Simulation summary

When BiAgCs2 in Cmcm is calculated with PBE+D3(BJ), the E_f is -0.36 eV/atom.
We ran DFT-HSE06 on a sheet of Zn2PBr in R3m (1 layer) (remark: doubtful) and found that its VBM depth below vacuum is 4.57 eV.
We ran DFT-PBEsol on ZnBeO2 in I-42d and found that its calculated band-gap energy is 2.73 eV.
We ran DFT-PBE on neutral antisite Se on the Pd sublattice in PdPtTe2Se2 in Pm (24 atoms per supercell) and found that its electronic density of states near the Fermi level (within about 0.4 eV) is 0.374 states/eV per atom.
We ran PET-MAD-S 1.6 (machine-learned potential) on a neutral monovacancy in copper in Fm-3m (27-atom host supercell, chemical potentials taken from the elemental phases) and found that its formation energy E_f is 1.20 eV. In the lab, Cu (fcc, Fm-3m) shows a vacancy formation energy of 1.24 eV (monovacancy, positron annihilation).
When TiWZr3C5 in R3m is calculated with DFT-r2SCAN, the electronic density of states near the Fermi level (within about 0.4 eV) is 0.220 states/eV per atom.
We ran RPBE on neutral C at an interstitial site in C11b tungsten disilicide (27-atom supercell, W-rich conditions) (remark: doubtful: it includes the strain energy of another functional's geometry) and found that its formation energy E_f is 5.11 eV.
When a neutral Ga self-interstitial in GaTi2As3 in P-6m2 (24-atom host supercell, chemical potentials taken from the elemental phases) is calculated with DFT-PBEsol (remark: doubtful: the cells may differ in a second way, such as a distortion that only some of them made, so their differences needn't come from the stated change), the formation energy E_f is 0.21 eV.
We ran DFT-r2SCAN on the (100) NiPdGe surface in Pmn2_1 (7.8 Å thick film) (remark: doubtful: it includes the strain energy of another functional's geometry) and found that its specific surface energy is 1.34 J/m2.
When Al3PAs2 in P3m1 is calculated with DFT-PBEsol, the volume per atom is 22.1 Å^3/atom.
We ran SevenNet-l3i5 (machine-learned potential) on TiHfPbSrO6 in Pmmm and found that its E_f is -2.83 eV/atom.
When tritin tetroxide in P4_2/mbc is calculated with DFT-PBE, the calculated band-gap energy is 1.36 eV. Experimentally, Sn3O4 (phase not stated) has a band gap of 2.9 eV (approximate value).
We ran PET-OMat-S+D3(BJ) (machine-learned potential) on AlB2P2As in Imm2 and found that its E_f is -0.17 eV/atom.
When the (110) NbTiSi4 surface in F222 (8.3 Å thick film) is calculated with DFT-PBE, the electronic density of states near the Fermi level (within about 0.2 eV) is 0.532 states/eV per atom.
We ran DFT-PBE on the (001) CoMnLi2As2 surface in P-4m2 (12.5 Å thick film) (remark: doubtful) and found that its specific surface energy is 0.33 J/m2.
When Ge on the Co site in layered lithium cobalt oxide (1 of 7 replaced) is calculated with DFT-PBEsol, the total spin moment ms of the cell is 1.008 μ_B and the highest spin moment of any atom is 0.147 μ_B.
When Sn2GeC in P-4m2 is calculated with PET-OMAD-S (machine-learned potential), the volume per atom is 21.6 Å^3/atom.
When Br on the S site (site 1 of 4) in Mo3TaS8 in Pmm2 (1 of 16 replaced) is calculated with PBE+D3(BJ) (remark: doubtful), the electronic density of states near the Fermi level (within about 0.4 eV) is 0.141 states/eV per atom.
When MoGeSi in I4mm is calculated with DFT-PBE, the electronic density of states near the Fermi level (within about 0.2 eV) is 0.136 states/eV per atom, the G_VRH is 149.5 GPa, the modulus of elasticity (Hill average) is 351.7 GPa, the C11 is 337.6 GPa, the C12 is 112.7 GPa and the C13 is 86.12 GPa.
We ran DFT (LDA) on a 2D sheet of manganese(II) iodide in P-3m1 (2L) (remark: not the ground state) and found that its cleavage energy Ecl is 0.14 J/m2.
We ran DFT (LDA) on fcc lithium and found that its electronic density of states near the Fermi level (within about 0.2 eV) is 0.447 states/eV per atom and its average vF is 8.969 10⁵ m/s.
When a neutral N self-interstitial in willemite-II silicon nitride in I-43d (28 atoms per supercell) is calculated with DFT-PBEsol, the displacement d_max of the most displaced host atom is 0.915 Å.
We ran PBE+D3(BJ) on the (11-20) ordered Mg0.5Zn0.5O surface in R-3m (9.1 Å thick film) and found that its VBM depth below vacuum is 4.86 eV.
When a neutral Al-on-In antisite in InAlAsSb in R3m (28-atom cell, from the pure elements) is calculated with DFT-PBE, the formation energy E_f is -0.23 eV.